Computed values

Q: What does TASK give for interstitial gallium near the interface between amorphous Al2O3 and the underlying amorphous InGa3Zn2O8 (5.2 Å from interface 2 in a-Al2O3, bonded to 4 O for q = +3 and to 1 O for q = +1) (remark: one site in one model; shallow levels aren't counted)?
A: The energetically favored charge state with the Fermi level at the top of the valence band of amorphous InGa3Zn2O8 is 3 e and the stable charge state at the CBM of amorphous InGa3Zn2O8 is 1 e.